Simulation summary

With ωB97X-V, we obtain for the MoO(CH3)3Cl···Al(CH3)2Cl product complex formed by gas-phase ligand exchange between MoO(CH3)2Cl2 and Al(CH3)3 (singlet state) a Al-Cl distance (bond that the reaction forms) of 2.23 Å and a Al-Cl Mayer bond order (bond that the reaction forms) of 0.75.
With ωB97X-D3(BJ), we obtain for the reactant complex of the gas-phase ligand exchange BHCl2 + AlH3 → BH2Cl + AlH2Cl (singlet) a Al-Cl distance (bond that the reaction forms) of 3.47 Å and a Al-Cl Mayer bond order (bond that the reaction forms) of 0.03.